K5AgSe3 [No. 189] was studied in HSE06@PBE, where its computed smallest direct gap equals 1.978 eV.

Within PET-MAD-S 1.6 (machine-learned potential), ScGeSbTe4 [I-4m2] (remark: without LO-TO splitting) is found to have a highest Γ-point phonon frequency of 191 cm-1.

Hf4AuCuAl6 [C2/m] (+0.5% biaxial strain in the (001) plane) was studied in PBEsol, where its first-shell Al bond distance (max.) equals 3.104 Å and its perpendicular strain ε_⊥ along the (001) normal equals -0.284 %.

KPS3 [No. 12] was studied in HSE06, where its computed smallest direct gap equals 2.935 eV.

Within r²SCAN, LuTa3O9 [No. 11] (-0.75% biaxial strain in the (100) plane) (remark: doubtful) is found to have a m_e* of 1.09 m₀.

Cd2SeTe [No. 115] was studied in Stillinger-Weber (force field), where its C44 equals 28.75 GPa, its Poisson's ratio (Voigt–Reuss–Hill average) equals 0.281, its aggregate compressional wave velocity V_P equals 3.702 km/s, its v_t (polycrystal) equals 2.044 km/s and its Θ_D (elastic) equals 216.5 K.

TiVO3 [No. 161] (-1.6% biaxial strain in the (11-20) plane) was studied in PBE, where its total magnetic moment per atom equals 0.32 μB/atom.

Within PBEsol, Mn2IrCoGe2 [No. 187] (-2% biaxial strain in the (0001) plane) is found to have a perpendicular strain ε_⊥ along the (0001) normal of 1.402 %.